{"formula": "a-InGaZnO₄ (cooling rate 3 K/ps)", "case": "O atom (bonded to 2 In and 1 Zn; 4.00 Å from the defect) at an O vacancy (charge +2; the missing O was bonded to 3 Ga; nearest metals Ga at 1.7 Å, Ga at 2.1 Å, Ga at 2.7 Å, Ga at 2.7 Å and In at 3.3 Å)", "xc": "HSE06 on r2SCAN geometries", "remark": "such values missed their lab check; a learned potential made the glass; includes a lasting rearrangement of the glass", "nuclear quadrupole coupling constant C_Q of ¹⁷O [MHz]": 6.40}